## rhombohedral In5Ga2N7 (R3m)
DFT (r2SCAN) results
remark: doubtful: the gap is so narrow that the bands may be crossed or inverted
calculated direct gap E_g,dir: 0.127 eV

## orthorhombic Zn6SeSTe4 (I222)
RS-DDH results
calculated direct gap E_g,dir: 1.070 eV